1. atomic H on acac-precovered Rh(211) (1.7 acac/nm²), 1.78 nm² cell, acac: acetylacetonate: optB88-vdW//rev-vdW-DF2 (remark: the same calculation in rev-vdW-DF2 missed its lab check on clean surfaces) formation energy (against H2(g)) -0.53 eV
2. interstitial H near the interface of orthorhombic HfO2(100) on amorphous SiO2, 6.4 Å into the amorphous SiO2 from interface 1, bonded to 1 O at charge +1, bonded to 1 Si at charge -1, Fermi level at the VBM of orthorhombic HfO2, against H2 molecules: r²SCAN (remark: one site in one model; the H stays a proton, with its electrons on the stack's own atoms; not checked against measurements) formation energy (charge 0) 2.20 eV
3. oxygen vacancy near the Al$_2$O$_3$/Ge(001) interface, 6.0 Å into the amorphous Al2O3 from interface 2, the lower (001) face of Ge against Al2O3, at a site bonded to 3 Al, Fermi level at the VBM of Ge, against O2 molecules: HSE (remark: one site in one model; not converged with the cell's size; not checked against measurements) formation energy (charge +1) 5.10 eV
4. In in place of Si near the interface of amorphous SiO$_2$ atop amorphous InGaZnO$_4$ in model 2, 3.0 Å into the amorphous SiO2 from interface 1, at a site bonded to 4 O, Fermi level at the VBM of amorphous InGaZnO4, against tetragonal In and Si: HISS (remark: one site in one model; a hybrid's energy for a metal is a doubtful reference; not checked against measurements) formation energy (charge +1) 6.58 eV, formation energy (charge 0) 8.02 eV, formation energy (charge -1) 9.30 eV
5. interstitially incorporated H close to where the HfO$_2$/SiO$_2$ stack meets a strained Si$_{0.75}$Ge$_{0.25}$(001) layer pseudomorphic to Si, 1.4 Å into the amorphous SiO2 from interface 4, the lower (001) face of Si0.75Ge0.25 against SiO2, bonded to 1 Si at charge +1, bonded to 1 Si at charge -1, Fermi level at the VBM of Si0.75Ge0.25, against H2 molecules: HSE (remark: one site in one model; its rebonding leaves an atom further out short of a bond; not checked against measurements) formation energy (charge +1) 0.89 eV, formation energy (charge 0) 1.08 eV, formation energy (charge -1) 1.78 eV
6. atomic H adsorbed on Ru/Si-terminated CsCl-type RuSi(110) precovered with 5.1 I per nm², 0.97 nm² cell: rev-vdW-DF2 (remark: this method missed its lab check on clean surfaces; the layer rearranges into a higher form than its reference, and a lower one may exist) formation energy (against H2(g)) 0.08 eV, change in adsorption energy from the clean surface (positive if weaker) 0.30 eV
7. CN on Si-terminated HfSi(210) (b < c < a setting): rev-vdW-DF2 (remark: this method missed its lab check) formation energy (against CH4(g), NH3(g) and H2(g)) 1.80 eV
8. CCHCHC(C)C on O-precovered Ir(211) (3.7 O/nm²), 1.09 nm² surface supercell: rev-vdW-DF2 (remark: this method missed its lab check on clean surfaces) formation energy (against CH4(g) and H2(g)) 7.97 eV, change in adsorption energy from the clean surface (positive if weaker) 1.54 eV
9. Al(CH$_3$) adsorbed on the Al/Rh-terminated (110) surface of RhAl precovered with Al at 15.8 nm⁻², 1.01 nm² surface supercell: rev-vdW-DF2 (remark: this method missed its lab check on clean surfaces; the surface itself rearranges) formation energy (against Al(s), CH4(g) and H2(g)) 0.33 eV, change in adsorption energy from the clean surface (positive if weaker) 1.28 eV
10. extra oxygen atom in an interstitial position near the SiO$_2$/SiC(11$\bar{2}$0) boundary (4H polytype), 0.8 Å into amorphous SiO$_2$ from interface 1, bonded to 2 Si at charge +1 and to 2 Si at charge -2, E$_F$ at the VBM of 4H-SiC, relative to O$_2$ molecules: HSE (remark: one site in one model; the defect moves or rebonds away from this site; not checked against measurements) formation energy (charge 0) 0.67 eV
11. V_O near the a-Al$_2$O$_3$/bixbyite-In$_2$O$_3$(001) interface, 4.1 Å into the amorphous Al2O3 from interface 2, at a site bonded to 3 Al, Fermi level at the VBM of bixbyite In2O3, against O2 molecules: r²SCAN (remark: one site in one model; a nearby site is lower; a lower state of another sort isn't counted; not converged with the cell's size; a lower structure may be missing; not checked against measurements) formation energy (charge +2) -0.33 eV
12. SiH3SiH2SiH2 adsorbed on Si-terminated C54-TiSi2(111) precovered with 3.7 N(CH3)2 per nm², 1.36 nm² cell: RPBE//rev-vdW-DF2 (remark: the same calculation in rev-vdW-DF2 missed its lab check on clean surfaces; the layer rearranges into a higher form than its reference, and a lower one may exist; an adsorbed state may be short-lived) formation energy (against SiH4(g) and H2(g)) 1.32 eV, change in adsorption energy from the clean surface (positive if weaker) 0.89 eV
13. interstitial oxygen near the interfaces of SiO$_2$ with the two polar faces of Al$_{0.25}$Ga$_{0.75}$N, 0.5 Å into the amorphous SiO2 from interface 2, the N face, (000-1), of Al0.25Ga0.75N against SiO2, bonded to 1 Ga + 1 Si at charge +2, bonded to 1 Ga + 1 Si at charge -2, Fermi level at the VBM of Al0.25Ga0.75N, against O2 molecules: HSE (remark: one site in one model; includes a wider rearrangement of the stack; the defect moves or rebonds away from this site; not converged with the cell's size; not checked against measurements) formation energy (charge +2) -1.29 eV
14. an O vacancy near the interface of SiO2 on GaN(1-100), 0.7 Å into the amorphous SiO2 from interface 1, at a site bonded to 1 Ga + 1 Si, Fermi level at the VBM of GaN, against O2 molecules: HISS (remark: one site in one model; not checked against measurements) formation energy (charge +2) 2.19 eV, formation energy (charge +1) 2.70 eV, formation energy (charge 0) 4.31 eV
15. interstitial O near the interface of SiO2 on Si(001) (model 2), 5.7 Å into the amorphous SiO2 from interface 2, bonded to 1 O + 1 Si at charge 0, bonded to 2 Si at charge -2, Fermi level at the VBM of Si, against O2 molecules: HISS (remark: one site in one model; not checked against measurements) formation energy (charge 0) 1.58 eV, formation energy (charge -1) 2.77 eV, formation energy (charge -2) 3.48 eV
16. CH3C(CH2)N adsorbed on Si-terminated CoSi2(111) precovered with 2.7 Co per nm², 1.12 nm² cell: rev-vdW-DF2 (remark: this method missed its lab check on clean surfaces) formation energy (against CH4(g), NH3(g) and H2(g)) 2.33 eV, change in adsorption energy from the clean surface (positive if weaker) 0.17 eV